Calculated properties

Formula & Symmetry & Case & Theory & Result \\
\hline
LaYCu$_{4}$ & Immm & - & r²SCAN & number of 3d electrons per copper atom in filled states 9.7; DOS-weighted average of E − E$_{F}$ over occupied Cu 3d states -3.23 eV \\
Ca$_{2}$RhAuN & P4/mmm & - & r²SCAN & E$_{f}$ -0.8 eV/atom \\
MnCr$_{2}$VO$_{8}$ & Cmmm & - & r²SCAN+U & spectral position of the reflectivity minimum 550 nm; dip reflectance 22 % \\
Zr5In6 & Immm & - & r²SCAN & Zr 4d PDOS at E$_{F}$ (states/eV/Zr atom) 0.85; In 5s PDOS at E$_{F}$ (states/eV/In atom) 0.022; In 5p PDOS at E$_{F}$ (states/eV/In atom) 0.18 \\
IrGa & P2$_{1}$3 & Mössbauer hyperfine parameters of 193Ir & r²SCAN & Ir isomer shift δ (vs. Ir metal) -1.22 mm/s \\
Ca$_{8}$PtN$_{4}$ & F$\bar{4}$3m & - & r²SCAN & calculated minimum direct band gap with spin-orbit coupling 0.46 eV \\
V$_{2}$WO$_{8}$ & Cm & - & r²SCAN & minimum vanadium–oxygen bond distance d$_{min}$ 1.58 Å; minimum tungsten–oxygen bond distance d$_{min}$ 1.73 Å \\
Cs$_{2}$CuH$_{3}$ & P6$_{3}$/mmc & - & r²SCAN+rVV10 & distance to the convex hull 59 meV/atom; cohesive energy 2.30 eV/atom; theoretical density 3.89 g/cm^3 \\
Rb$_{4}$AsH & C2/c & - & r²SCAN+rVV10 & number of 1s electrons per hydrogen atom in filled states 1.6; occupied H 1s band center relative to the valence band maximum -2.43 eV \\
RbRa4F10 & I4/mmm & - & r²SCAN & average Bader volume of Rb 25.5 Å^3; average Bader volume of Ra 28.1 Å^3; average Bader volume of F 17.3 Å^3 \\
BaAg$_{2}$Ga$_{3}$ & Cmcm & - & r²SCAN & Bader partial charge averaged over Ba sites 1.23 e; Bader partial charge averaged over Ag sites -0.41 e; Bader partial charge averaged over Ga sites -0.14 e \\
Mg$_{2}$Pd$_{2}$AgZn$_{5}$ & P4/mbm & - & r²SCAN & L* 91; color coordinate a* -2; b* coordinate in CIELAB colour space 8; C* (CIELAB color) 9 \\
Mg2Zn3Ga & Cm & - & r²SCAN & reflectance at a wavelength of 450 nm 78 %; reflectance at a wavelength of 550 nm 74 %; reflectance at a wavelength of 633 nm 65 %; reflectance at a wavelength of 650 nm 64 % \\
SnN$_{2}$Se$_{2}$ & C2/m & - & r²SCAN+rVV10 & B$_{0}$ 18 GPa \\
Ca3Pt7Al2 & R-3m & - & r²SCAN & density of states at the Fermi level 0.38 per eV per atom \\
TaAuZn$_{2}$ & P4mm & - & r²SCAN & ħω_p 5.62 eV; Fermi-surface rms average of v$_{F}$ 8.30 ×10⁵ m/s; bulk resistivity × electron mean free path 13.2 ×10⁻¹⁶ Ω m²; minimum plasma energy ħω_p 4.60 eV; maximum plasma frequency 6.07 eV; resistivity scaling figure of merit ρλ for the best axis 11.1 ×10⁻¹⁶ Ω m² \\
Ta2NbRu & P4/mmm & - & r²SCAN & unscreened free-carrier plasma energy ħω_p 5.50 eV; minimum unscreened ħω_p over polarizations 4.52 eV; lowest plasmon energy ħω_pl 22.29 eV; localised surface plasmon Q factor (−ε$_{1}$/ε$_{2}$) for 633 nm light 0.08; fraction of incident sunlight absorbed by an opaque specimen 37 %; visible transmittance T$_{vis}$ at a film thickness of 10 nm 19 % \\
Al$_{2}$SbTe$_{4}$ & P4/nnc & - & r²SCAN+rVV10 shifted to the HSE06 gap & n$_{∞}$ 3.22; electronic dielectric constant 10.4; 589 nm refractive index 4.28; Δn (long-wavelength limit) 0.427; birefringence value (Δn) at λ = 589 nm 1.265; direct absorption edge (α = 1 μm⁻¹) 2.13 eV \\
IrCuAl$_{2}$ & Cmme & - & r²SCAN & Bader partial charge averaged over Ir sites -3.47 e; Bader partial charge averaged over Cu sites -0.64 e; Bader partial charge averaged over Al sites 2.05 e \\
NbPd$_{9}$In$_{2}$ & P4/mmm & - & r²SCAN & 400–700 nm absorption cross section per volume of a sphere in water in the small-particle limit 12 μm²/μm³; 700–1350 nm absorption cross section per volume of a sphere in water in the small-particle limit 2.7 μm²/μm³ \\
AlFe$_2$Cl$_8$ & C2/m & - & r²SCAN+U+rVV10 & minimum iron–chlorine bond distance d$_{min}$ 2.16 Å; minimum aluminum–chlorine bond distance d$_{min}$ 2.31 Å \\
Ni$_{5}$Rh$_{4}$Ir & C2/m & - & r²SCAN & calculated band gap E$_{g}$ 0.0 eV \\
RbPTeSe3 & C2/m & - & r²SCAN+rVV10 & DOS-weighted average of E − E$_{F}$ over occupied Te 5p states -2.27 eV; number of 4p electrons per selenium atom in filled states 4.5; DOS-weighted average of E − E$_{F}$ over occupied Se 4p states -2.45 eV \\
Cs$_{2}$ZrIBr$_{5}$ & I4mm & - & r²SCAN+rVV10 & occupied Br 4p band center relative to the valence band maximum -1.85 eV \\